BiTeSe3 [P21/m], at 6 GPa by r²SCAN => atomic volume 26.2 Å³ per atom
intermetallic CrPt3 [I4/mmm, #139] by GGA-PBEsol => ΔEf -0.21 eV atom⁻¹
Cd4BeS5 (cadmium beryllium sulfide) [I-4m2, #119] by r²SCAN (remark: without LO-TO splitting) => top zone-centre optical mode 505 1/cm
AgCuZnSnSe4 [P1, #1] by DFT-LDA (remark: doubtful: it includes the strain energy of another functional's geometry) => energy relative to the I-4 ordering -4.175 meV/atom
ordered Al1.5Ga0.5Se3 [Cm, #8], -1.5% isotropic strain within the (001) plane by HSE => atomic volume 27.4 Å³ per atom
C16H4F10N4 [P-1, #2], under 1 GPa pressure by HSE06+D3(BJ) => computed min. direct gap 3.360 eV, directionally averaged hole effective mass (harmonic mean) 3.997 m0
Sb2GaP2As [Imm2] by r²SCAN => DOS near EF (about ±0.2 eV) 0.262 states/eV per atom
intermetallic La12PdAuIn4 [P-62m, #189], -1.5% isotropic strain within the (0001) plane by r²SCAN => a 8.957 Å, lattice parameter c 8.236 Å, mass density 7.050 g cm⁻³, mean NN distance 3.226 Å, distance from indium to the closest atom in its first coordination shell 3.393 Å, longest In bond length in the first coordination shell 3.793 Å
Ag2CoSnS4 [I-42m] by r²SCAN => max. atomic spin moment ms 2.391 Bohr magnetons
La2Ni2O5 (lanthanum nickel oxide) [C2/c, #15], under 6 GPa pressure by TM => DOS near EF (about ±0.4 eV) 0.109 states/eV per atom, electron spin polarization in an energy window around EF -36.84 %, max. atomic spin moment ms 1.450 Bohr magnetons
Sb6MoO12 [R-3, #148] by r²SCAN (remark: doubtful) => directionally averaged hole effective mass (harmonic mean) 1.220 m0
Cs2Te3 (cesium telluride) [Cmc21, #36], uniaxially strained by +2% along [100], zero transverse strain by AM05 => average electron effective mass 0.45 m0
intermetallic Ta2Cr [I4/mmm, #139], -0.5% strain applied along the [110] axis by HSE => atomic volume 15.8 Å³ per atom
NbWMoSe6 (niobium tungsten molybdenum selenide) [P3m1, #156] by r²SCAN+rVV10 => DOS near EF (about ±0.2 eV) 0.305 states/eV per atom, shear modulus (VRH average) 32.82 GPa, Hill Young's modulus EH 80.85 GPa, c11 179.6 GPa, c12 49.92 GPa, c13 13.49 GPa
TiAl3-type VPt3, -1% strain applied along the [001] axis by SevenNet-0 (machine-learned potential) => strain energy 0.543 meV/atom, tension-positive uniaxial stress -1.139 GPa
intermetallic La2Ag2Cu [C2/m, #12] by r²SCAN => atomic volume 24.9 Å³ per atom